Calculated properties

Q: What does HSE06 give for Si on Y's site in cubic Y2O3 (Ia-3) (charge +2, spin 1/2, on the Y site with 6 O at a mean 2.28 Å, about C1 symmetry, nucleus: Y with 6 O at 2.19 to 2.43 Å, 2.31 Å from the atom with the most spin) (remark: the isotropic part lacks core polarization)?
A: The isotropic HFCC of ⁸⁹Y is 5.26 MHz and the axial component b of the ⁸⁹Y hyperfine tensor (where A∥ = a + 2b) is 0.19 MHz.